Computed values

Q: What does MACE-MPA-0+D3(BJ) (machine-learned potential) give for K₃LuBr₆ (space group C2/m)?
A: The lowest zone-center optical phonon frequency (negative if imaginary) is 15.59 cm-1.